Within PBE+D3(BJ), the point defect As_S (site 1 of 3) in ordered Hf0.5Zr0.5S1.5Se0.5 in P3m1 (1-in-12 replacement) is found to have a calculated HOMO-LUMO energy gap ΔE_HL of 0.000 eV.
Within rev-vdW-DF2, the neutral point defect Mo_S in MoSSe in P-6m2 (periodic cell with 24 atoms) is found to have a calculated HOMO-LUMO energy gap ΔE_HL of 0.068 eV.
MgCd2Hg3Te6 in P3m1 was studied in GGA-PBE, where its calculated HOMO-LUMO energy gap ΔE_HL equals 0.000 eV.
The neutral point defect S_i in ordered SnS1.5Se0.5 in P3m1 (24-atom simulation cell, +1% equibiaxial strain parallel to (0001)) was studied in optB86b-vdW, where its calculated HOMO-LUMO energy gap ΔE_HL equals 0.094 eV.
The point defect P_S (next to 3 Ti) in TiSnS4 in P-3m1 (-1.2% (0001) epitaxial strain, dopant fraction 1/16) was studied in vdW-DF, where its calculated HOMO-LUMO energy gap ΔE_HL equals 0.000 eV.
The neutral point defect Vac_Sb in ordered InP0.25As0.5Sb0.25 in Pmm2 (periodic cell with 32 atoms) was studied in PBEsol0, where its calculated HOMO-LUMO energy gap ΔE_HL equals 1.005 eV and its largest local magnetic moment (spin contribution) equals 0.044 Bohr magnetons.
The neutral point defect Vac_In (site 4 of 4) in In4Ga2P3As3 in P1 (periodic cell with 24 atoms) was studied in HSE (remark: doubtful: the moment doesn't fit the electron count, so bands are partly filled on this k-mesh), where its calculated HOMO-LUMO energy gap ΔE_HL equals 0.000 eV, its total magnetic moment per cell equals 1.999 Bohr magnetons and its largest local magnetic moment (spin contribution) equals 0.338 Bohr magnetons.
Within DFT-LDA, the point defect Ge_P (site 2 of 3) in ordered InP0.5As0.5 in P3m1 (1-in-9 replacement) is found to have a calculated HOMO-LUMO energy gap ΔE_HL of 0.000 eV.
The neutral point defect Se_S in ordered HgS0.5Se0.5 in P3m1 (periodic cell with 36 atoms) was studied in GGA-PBE, where its calculated HOMO-LUMO energy gap ΔE_HL equals 0.000 eV.
Within GGA-PBE, the neutral point defect Si_Ni in RuNiSi2 in P21 (periodic cell with 32 atoms) is found to have a calculated HOMO-LUMO energy gap ΔE_HL of 0.000 eV.
Within LAK, the neutral point defect Vac_Ge (site 2 of 2) in ordered Mg0.5Zn0.5GeSb2 in I-4 (periodic cell with 32 atoms) is found to have a calculated HOMO-LUMO energy gap ΔE_HL of 0.000 eV.
ordered InP0.75As0.25 in R3m was studied in DFT-LDA, where its calculated HOMO-LUMO energy gap ΔE_HL equals 0.038 eV.
The point defect Si_In (site 4 of 4) in ordered InSe0.75S0.25 in P3m1 (1-in-16 replacement) was studied in optB88-vdW (remark: doubtful: the moment doesn't fit the electron count, so bands are partly filled on this k-mesh), where its calculated HOMO-LUMO energy gap ΔE_HL equals 0.000 eV.
The point defect Ga_Be in NaBeSb in P63/mmc (-1.6% (0001) epitaxial strain, dopant fraction 1/8) was studied in HSE, where its calculated HOMO-LUMO energy gap ΔE_HL equals 0.000 eV.
Within MS2, the neutral point defect Vac_P in B4SbP3 in P-43m (periodic cell with 32 atoms) (remark: doubtful: the step to a band edge, which was taken from another method's bands, may not hold here) is found to have a calculated HOMO-LUMO energy gap ΔE_HL of 0.000 eV.
The neutral point defect Vac_As (site 7 of 7) in Ga4Al3As7 in Cm (periodic cell with 28 atoms) was studied in SCAN, where its calculated HOMO-LUMO energy gap ΔE_HL equals 0.000 eV.
Within GGA-PBE, the point defect Ge_Sb (site 2 of 4) in In2Ga3AlSb6 in Pmm2 (1-in-12 replacement) is found to have a calculated HOMO-LUMO energy gap ΔE_HL of 0.000 eV.
Within HSE, Sb substituting for Ge in a sheet of GeTe (25% Sb) (remark: doubtful: the k-mesh, or the interpolation on it, may be too coarse) is found to have a calculated HOMO-LUMO energy gap ΔE_HL of 0.000 eV, a total magnetic moment per cell of 1 Bohr magnetons and a largest local magnetic moment (spin contribution) of 0.272 Bohr magnetons.
Within GGA-PBE, Bi substituting for Se (next to 1 Cd and 3 Hg) in CdHgSe2 in Pmn21 (12.5% Bi) is found to have a calculated HOMO-LUMO energy gap ΔE_HL of 0.000 eV.
Within GGA-PBE, the point defect Sb_As (site 2 of 2) in ordered TaAs0.75P0.25 in C2 (1-in-12 replacement) (remark: doubtful) is found to have a calculated HOMO-LUMO energy gap ΔE_HL of 0.064 eV.
The point defect Hf_Y in rocksalt YN in Fm-3m (1-in-16 replacement) was studied in WC, where its calculated HOMO-LUMO energy gap ΔE_HL equals 0.000 eV.
Within rSCAN, the point defect Sn_As in cubic BAs in F-43m (1-in-16 replacement) is found to have a calculated HOMO-LUMO energy gap ΔE_HL of 0.000 eV.
The neutral point defect H_i in YSc4N5 in R-3m (periodic cell with 30 atoms) was studied in GGA-PBE, where its calculated HOMO-LUMO energy gap ΔE_HL equals 0.000 eV.
Within GGA-PBE, the neutral point defect Vac_Si in BC8 Si (periodic cell with 32 atoms) is found to have a calculated HOMO-LUMO energy gap ΔE_HL of 0.000 eV.